Simulation summary

crystal; space group; case; theory; remark; surface energy σ [J/m^2]
Sc₄Co₂Au; R3̄m; (0001) facet, film 21.3 angstroms in thickness; PET-OMat-S (machine-learned potential); -; 1.01
TaMo; C2/m; (100) facet, film 4.0 angstroms in thickness; DFT-PBEsol; -; 3.21
RhNi₂Zn₃; P4/mmm; (101) facet, film 11.0 angstroms in thickness; AM05; doubtful: it includes the strain energy of another functional's geometry; 2.58
MgLaPt₄Al₂; R3̄m; (112̄0) facet, film 8.6 angstroms in thickness; hybrid DFT (HSE06); doubtful: it includes the strain energy of another functional's geometry; 1.38
CaRhIrSn₂; P4/nmm; (100) facet, film 4.4 angstroms in thickness; vdW-DF3-opt1; doubtful: it includes the strain energy of another functional's geometry; 1.05
HfZr₂NbN₄; R3̄m; (112̄0) facet, film 4.8 angstroms in thickness; TM; doubtful: it includes the strain energy of another functional's geometry; 2.99
TaNbSe₈; P422; (100) facet, film 5.9 angstroms in thickness; DFT (r2SCAN); -; 0.06
Co₃Pd₃Ni; R3m; (112̄0) facet, film 3.9 angstroms in thickness; DFT (r2SCAN); -; 1.94
Sc₄Ag₂InAl; R3̄m; (101̄0) facet, film 5.6 angstroms in thickness; DFT (r2SCAN); -; 1.34
Mg₅Pd₆Sn; P2/m; (001) facet, film 13.2 angstroms in thickness; r2SCAN+rVV10; -; 1.44
Ba₂PtSi; R3m; (112̄0) facet, film 4.3 angstroms in thickness; r2SCAN+SOC; doubtful: it includes the strain energy of another functional's geometry; 0.54
CoNi₃Al₃; Imm2; (100) facet, film 5.3 angstroms in thickness; DFT (r2SCAN); -; 2.01
InAsO4; I41/amd; (100) surface, 10.3 Å film; DFT-PBEsol; -; 0.47
BaCa3Se4; P4/mmm; (110) surface, 9.2 Å film; rev-vdW-DF2; doubtful: it includes the strain energy of another functional's geometry; 0.43
La2SbO2; I4/mmm; (100) surface, 8.0 Å film; DFT-PBEsol; -; 0.85
Ba2Mg2ScBi4; C2/m; (001) surface, 7.2 Å film; DFT-PBEsol; -; 0.47
NdIrSi3; I4mm; (100) surface, 8.4 Å film; DFT-PBEsol; -; 1.49
IrCo₂Ag; R3̄m; (112̄0) facet, film 6.6 angstroms in thickness; PET-OMat-S (machine-learned potential); -; 1.76
BaNi₂Ge; P6₃/mmc; (101̄0) facet, film 3.6 angstroms in thickness; DFT (LDA); doubtful: it includes the strain energy of another functional's geometry; 1.82
LaCrSe3; Pnma; (010) surface, 5.9 Å film; DFT (r2SCAN); doubtful: it includes the strain energy of another functional's geometry; 0.86
LaAg₂Sn; P6₃/mmc; (112̄0) facet, film 11.9 angstroms in thickness; DFT (r2SCAN); -; 0.94
V₅Ga₃; I4̄m2; (100) facet, film 5.5 angstroms in thickness; PET-OMAD-S (machine-learned potential); -; 2.23
Al₂SiS; I4̄2d; (110) facet, film 11.7 angstroms in thickness; SCAN+rVV10; doubtful: it includes the strain energy of another functional's geometry; 0.95
Sc₃Hf₂N₄; C2/m; (001) facet, film 13.4 angstroms in thickness; hybrid DFT (HSE06); doubtful: it includes the strain energy of another functional's geometry; 2.13
HfPdAgIn; F4̄3m; (110) facet, film 9.3 angstroms in thickness; DFT (r2SCAN); -; 1.42
PdAu; Pmma; (100) facet, film 7.0 angstroms in thickness; MACE-MPA-0 (machine-learned potential); -; 1.03
scheelite-type CaMoO₄; -; (101) facet, film 9.5 angstroms in thickness; hybrid DFT (HSE06); -; 0.54
Fe₄Co₃; I4/mmm; (100) facet, film 7.0 angstroms in thickness; EAM (force field); -; 1.94
Mg2Zn3Ga4; Fmmm; (110) surface, 8.8 Å film; BEEF-vdW; doubtful: it includes the strain energy of another functional's geometry; 0.58
InGaNAs; Cm; (010) surface, 5.5 Å film; PET-OMAD-S (machine-learned potential); -; 0.50
K₂TeBr₄I₂; C2/m; (001) facet, film 12.9 angstroms in thickness; GAM; doubtful: it includes the strain energy of another functional's geometry; 0.07
Sc₆Zn₅Sn; Cmmm; (010) facet, film 21.3 angstroms in thickness; r2SCAN+rVV10; -; 1.68